Calculated properties

Compound, Space group, Method, Volume per atom [Å3/atom]
rhombohedral MnFeO3, No. 146, r2SCAN, 9.9